One extra Al atom in Al1 Cu1 [#12] (having taken the site of one Cu, which it pushed off, cell with β = 125°) was studied in PBEsol + defect scattering theory (remark: not checked against measurements; less reliable, as a host atom has left its site), where its residual resistivity in the dilute limit (averaged over directions) equals 6.40 μΩ cm per at.%.
A pair made of a Ti vacancy defect and an interstitial N atom in Al3 Ti1 [#139] (D022 structure) was studied in RPBE + defect scattering theory (remark: not checked against measurements), where its residual resistivity in the dilute limit (averaged over directions) equals 34.5 μΩ cm per at.%.
A pair made of an Al vacancy defect and an interstitial O atom in Al4 Ca1 [#139] (vacancy on the 4d Al site) was studied in LAK + defect scattering theory (remark: not checked against measurements), where its residual resistivity in the dilute limit (averaged over directions) equals 38.0 μΩ cm per at.%.